formula & space group & system & theory & remark & result \\
\hline
KPdPS4 (112) & P42/mnm, #136 & terminated by a half-occupied layer of P over S, from the bulk band edges & HSE06 & - & IP 6.16 eV \\
NaP15 & P-1 & (1-10) surface, ending in half a plane of P over 2 P, 2 P, P, half a plane of P and 2 P & r²SCAN+rVV10 & - & E − E_VBM of occupied surface states 0.24 eV; half the trace of the surface stress tensor (tensile positive) 0.0 N/m \\
Co2Mn0.5Zr0.5Sn & Fm-3m, #225 & randomly mixed alloy & r2SCAN & - & ΔE_f -0.23 eV atom⁻¹ \\
Ta8Fe & I4/mmm & (110) surface, ending in Ta2Fe over 3 Ta & r2SCAN & - & WF 4.49 eV \\
BiGaTeO6 & P312, #149 & - & r²SCAN with HSE06 band edges & - & p-type Fermi-level pinning energy relative to the valence band maximum 0.87 eV; n-type Fermi-level limit below the conduction band edge 1.18 eV \\
Al2SbAs & I-42d & C on As's site & HSE06 & - & (1-/0) defect level above the top of the valence band 0.04 eV; (1-/0) defect level below the bottom of the conduction band 1.79 eV \\
marcasite ruthenium diphosphide (110) & - & terminated by P over P and 2 Ru & r2SCAN & - & half the trace of the surface stress tensor (tensile positive) 2.1 N/m \\
AgMg2InSe4 & I-42m, #121 & Sn substitutional on In (Sn_{In}), optimal growth conditions for forming the defect & r²SCAN+rVV10 with HSE06 band edges & further charges may be stable & defect formation energy at the valence band maximum (q = +1) -0.76 eV; defect formation energy at the valence band maximum (q = -1) 2.99 eV \\